SnSi2Ge3 in P3m1, No. 156, neutral missing Si atom (VSi) (site 2 of 2), 24-atom supercell; DFT (r2SCAN); DOS near EF (about ±0.4 eV) 0.177 states/eV per atom
Hf2CN in R-3m, No. 166; DFT (PBE); DOS near EF (about ±0.4 eV) 0.230 states/eV per atom
Sn2Si4C5Ge in P3m1, No. 156, substitutional Bi impurity at the Si site (BiSi) (site 4 of 4), Bi doping level: 25%; optB88-vdW; DOS near EF (about ±0.4 eV) 0.059 states/eV per atom
isoferroplatinum (Pt3Fe), neutral missing Fe atom (VFe), 32-atom supercell; BLYP; DOS near EF (about ±0.4 eV) 0.996 states/eV per atom; spin polarization around the Fermi energy -26.33 %; total spin moment per cell 28.06 Bohr magnetons; largest single-site spin moment (m_max) 3.124 Bohr magnetons
cubic Laves phase YIr2; DFT (r2SCAN); DOS near EF (about ±0.4 eV) 0.683 states/eV per atom
Zr3TiTe8 in P2/m, No. 10; DFT (PBE) (remark: doubtful: the average over energy may be far from the value at the Fermi level itself, and can even change the other way); DOS near EF (about ±0.4 eV) 0.376 states/eV per atom
Mo3Ir in Pm-3n, No. 223; DFT-LDA; DOS near EF (about ±0.4 eV) 1.078 states/eV per atom
AlSi2 in R-3m, No. 166; DFT (r2SCAN) (remark: doubtful); DOS near EF (about ±0.4 eV) 0.303 states/eV per atom
LiTiO2 in P4/mmm, No. 123, substitutional H impurity at the O site (HO) (next to 4 Li and 2 Ti), substitution level 1/16; DFT (PBE); DOS near EF (about ±0.4 eV) 0.344 states/eV per atom
Hf3Zr3CN5 in P2/m, No. 10; DFT (PBE); DOS near EF (about ±0.4 eV) 0.284 states/eV per atom
Fe5CoPt2Ni2 in Pmm2, No. 25, substitutional Cu impurity at the Fe site (CuFe) (next to 4 Co, 4 Fe and 4 Pt), Cu doping level: 20%; DFT (r2SCAN); DOS near EF (about ±0.4 eV) 0.619 states/eV per atom; spin polarization around the Fermi energy -55.14 %; total spin moment per cell 15.88 Bohr magnetons; largest single-site spin moment (m_max) 3.186 Bohr magnetons
anti-ThCr2Si2-type La2BiO2, substitutional Lu impurity at the La site (LuLa), Lu doping level: 10%; DFT (r2SCAN); DOS near EF (about ±0.4 eV) 0.167 states/eV per atom